Simulation summary

compound & symmetry & method & result \\
\hline
YMgAl & P6_3/mmc & DFT (r2SCAN) & states at the Fermi level per eV per atom of its element (Y 4d) 0.45; states at the Fermi level per eV per atom of its element (Al 3p) 0.24 \\
In6Te7 & P2_1/m & r2SCAN+rVV10 & volume 31.2 Å³ per atom \\
C9H16BNS & Cc & r2SCAN+rVV10 shifted to the HSE06 gap & refractive index at long wavelengths 1.72; electronic permittivity 2.97; refractive index at 589 nm 1.76; birefringence at long wavelengths 0.138; birefringence at 589 nm 0.162; Abbe number 24 \\
ZrZn & Pm-3m & DFT (r2SCAN) & net moment 0.00 μB per atom \\